Formula & Symmetry & Theory & Average hole effective mass [m0] \\
\hline
Al2 S4 Sn1 & I422 & r2SCAN, averaged at 300 K & 0.85 \\